Computed values

compound & space group & method & result \\
\hline
rhombohedral SrPbSe2 & R-3m & DFT-LDA & elastic constant C13 42.53 GPa; elastic constant C33 80.67 GPa; elastic constant C44 46.48 GPa; Poisson's ratio (Hill average) 0.267; longitudinal speed of sound in a polycrystal 3.782 km/s; transverse speed of sound in a polycrystal 2.132 km/s \\
2H-WS2 & P6_3/mmc & GFN1-xTB (tight binding) & elastic constant C13 15.21 GPa; elastic constant C33 82.01 GPa; elastic constant C44 12.43 GPa; Poisson's ratio (Hill average) 0.256 \\